First-principles data

Sr4GeS5 [#79]
functional: HSE
calculated least direct gap: 3.52 eV
calculated band gap with spin-orbit coupling: 3.17 eV

TaYbH7 [#11]
functional: HSE
calculated least direct gap: 1.16 eV
calculated band gap with spin-orbit coupling: 0.62 eV
calculated least direct gap with spin-orbit coupling: 0.62 eV

HgCr2Se4 [Fd-3m]
functional: HSE
calculated least direct gap: 0.66 eV
lab value: band gap 0.84 eV (spinel, 300 K, optical measurements)

Rb2UGeTe4 [P2/m]
functional: HSE
calculated least direct gap: 1.52 eV

NaSr2UF8 [I4/mmm]
functional: HSE
calculated least direct gap: 2.40 eV

Ce2CaSrAs4 [#10]
functional: HSE
calculated least direct gap: 1.08 eV
calculated band gap with spin-orbit coupling: 0.99 eV

RuRb2Cl4F2 [#12]
functional: HSE
calculated least direct gap: 2.33 eV

RbInP2Se7 [C2]
functional: r2SCAN+rVV10
calculated least direct gap: 1.60 eV

NaCu2UBr8 [P-1]
functional: HSE
calculated least direct gap: 1.42 eV

Sc2CeRb3S6 [#12]
functional: HSE
calculated least direct gap: 2.66 eV

KFeAs [P4/nmm]
functional: HSE
calculated least direct gap: 1.41 eV

W2AcNaO8 [#82]
functional: r²SCAN
calculated least direct gap: 4.90 eV
calculated band gap with spin-orbit coupling: 4.81 eV

GaIn2F5 [#15]
functional: HSE
calculated least direct gap: 3.19 eV
calculated band gap with spin-orbit coupling: 2.90 eV

LiMgBr3 [C2/m]
functional: HSE
calculated least direct gap: 5.57 eV
calculated band gap with spin-orbit coupling: 5.40 eV
calculated least direct gap with spin-orbit coupling: 5.40 eV

KCoZrS3 [Cmcm]
functional: HSE
calculated least direct gap: 1.04 eV

CoBaLiH6 [#149]
functional: HSE
calculated least direct gap: 3.74 eV
calculated band gap with spin-orbit coupling: 3.27 eV

CuTmEuS3 [#63]
functional: HSE
remark: 4f levels left out
calculated least direct gap: 1.56 eV

Li6CuB4O10 [P-1]
functional: r2SCAN+U
calculated least direct gap: 3.07 eV

magnesium manganite [#8]
functional: HSE
calculated least direct gap: 2.28 eV

K3Ca2NbO6 [C2/m]
functional: HSE
calculated least direct gap: 5.27 eV
calculated band gap with spin-orbit coupling: 5.23 eV

Re2O5(SO4)2 [Pba2]
functional: HSE
calculated least direct gap: 3.99 eV
calculated band gap with spin-orbit coupling: 3.82 eV
calculated least direct gap with spin-orbit coupling: 3.84 eV

TlFePaO5 [P-1]
functional: HSE
calculated least direct gap: 1.28 eV
calculated band gap with spin-orbit coupling: 1.12 eV

PdSnSe3 [C2/m]
functional: HSE
calculated least direct gap: 1.74 eV
calculated band gap with spin-orbit coupling: 1.42 eV
calculated least direct gap with spin-orbit coupling: 1.71 eV

C4H10DyN3O12 [P-1]
functional: HSE
remark: 4f levels left out
calculated least direct gap: 5.19 eV

ScRbFr2Br6 [#225]
functional: HSE
calculated least direct gap: 4.76 eV
calculated band gap with spin-orbit coupling: 4.65 eV
calculated least direct gap with spin-orbit coupling: 4.69 eV

kesterite copper magnesium tin selenide
functional: HSE
calculated least direct gap: 0.97 eV
calculated band gap with spin-orbit coupling: 0.89 eV
calculated least direct gap with spin-orbit coupling: 0.89 eV

UGaInBr6 [#163]
functional: r2SCAN+U
calculated least direct gap: 0.96 eV
calculated band gap with spin-orbit coupling: 0.72 eV

indium tellurate [#136]
functional: HSE
calculated least direct gap: 2.45 eV
calculated band gap with spin-orbit coupling: 2.46 eV
calculated least direct gap with spin-orbit coupling: 2.46 eV

SrMnO4B [#62]
functional: HSE
calculated least direct gap: 3.57 eV

InLaBa3S6 [#167]
functional: HSE
calculated least direct gap: 3.39 eV
calculated band gap with spin-orbit coupling: 3.33 eV

Ba2NF [#160]
functional: HSE
calculated least direct gap: 2.48 eV
calculated band gap with spin-orbit coupling: 2.39 eV

GaCa2NaCl6 [#146]
functional: r2SCAN+rVV10
calculated least direct gap: 4.19 eV